C2HgN2 [I-42d], at 0.5 GPa by r2SCAN+rVV10 -> calculated minimum vertical band gap 5.148 eV